DFT results

Ba2Sm2ZnNiMnFeO10 (#115) was studied in r2SCANh (remark: 4f levels left out), where its computed E_gap equals 2.5 eV. Ga4O5 (#12) was studied in r²SCAN, where its computed E_gap equals 2.7 eV. Y2Cr3S12 (P-1) was studied in HSE06, where its computed E_gap equals 0.8 eV. Within HSE06, BaFe2S4 (#97) is found to have a computed E_gap of 2.4 eV. RbCaScS3 (#11) was studied in r2SCANh, where its computed E_gap equals 2.9 eV. Within r2SCAN+rVV10, Si3As5 (#166) (no spin) is found to have a computed E_gap of 0.0 eV. Within r²SCAN, Ra6Bi2O11 (C2/c) is found to have a computed E_gap of 1.9 eV. Sr2Y2O5 (#2) was studied in r²SCAN, where its computed E_gap equals 4.3 eV.